Simulation summary

tetragonal TlCu<sub>2</sub>S<sub>2</sub> (I4/mmm, #139), r²SCAN geometry by r2SCAN with spin–orbit coupling -> average Fermi velocity 3.57 ×10⁵ m/s
P21/c monoclinic phase of Hf<sub>0.5</sub>Zr<sub>0.5</sub>O<sub>2</sub> with Er dopants at 12.5% of cation sites and charge-neutralizing O vacancies at 3.12% of sites, zero pressure, one Hf<sub>14</sub>Zr<sub>14</sub>Er<sub>4</sub>O<sub>62</sub> SQS by HSE (remark: not checked against measurements) -> direction-averaged optical permittivity 4.26